First-principles data

Task: estimate the PBE0-D3(BJ)/SMD//B3LYP-D4 result for cleavage of Si-O in Si(C6H5)(OH)2-OSiH3 by the HF/H3O⁺ pair in water, Si(C6H5)(OH)2-OSiH3 being a cluster model of either a low-k film or a silane monolayer (explicit solvation by 3 extra waters, 1 molar etchant in preassociated form, associative channel) (remark: this method missed its lab check).
Answer: ΔG_RC relative to isolated reactants (T = 25 °C) 11.6 kJ/mol, Gibbs free energy of the first transition state (Si-F bond formation and 2 H transfers) relative to the separated reactants at 25 °C 56.5 kJ/mol, G(first intermediate, adduct) − G(separated reactants) at 25 °C 27.9 kJ/mol, G_rel of the 2nd TS (H transfer, 25 °C, reference: reactants at infinite separation) 44.9 kJ/mol, second-intermediate free energy referenced to the free reactants (adduct, 25 °C) 42.6 kJ/mol and Gibbs free energy change at 25 °C from the isolated reactants to the third transition state (transfer of hydrogen) 45.1 kJ/mol

Task: estimate the PBEsol result for the band of the umbrella of CH3 bonded to Si (3 modes per cell) at the reacting site before the step O-SiMe3* + ZrCp(NMe2)3 → O-Zr(C5H5)(NMe2)2* + SiMe3(NMe2) (earlier: SiMe3(NMe2) binds at O-H and loses NMe2 as HNMe2) on α-cristobalite SiO2(101) with 4.9 single silanols per nm² (1.6 nm² cell) (remark: not checked against measurements; rough, from few k-points).
Answer: infrared band strength per cell, summed over the two in-plane axes 97 km/mol